First-principles data

At the PBEsol level, RbNaS (P4/nmm) (-1% uniaxial strain along [001]) shows a lowest ω_opt(Γ) (< 0 if imaginary) of 65.25 cm^-1, an isotropic average of the lattice thermal conductivity tensor at 300 K of 1.538 W/m·K, a lattice thermal conductivity κ⊥ (normal to c) at 300 K of 1.647 W/m·K, a phonon thermal conductivity along the c-axis at 300 K of 1.321 W/m·K and an isotopically pure lattice thermal conductivity κ_pure at 300 K, averaged over x, y and z of 1.542 W/m·K. At the r²SCAN level, ordered MnFeHf0.5Zr0.5Si2 (No. 21) shows a unit-cell parameter a of 5.211 Å, a lattice constant b of 10.51 Å, a c-axis length of 5.213 Å, a ρ of 7.019 g/cm^3, an average nearest-neighbor distance of 2.435 Å and an average distance d_avg from Fe to the 4 nearest atoms of 2.362 Å.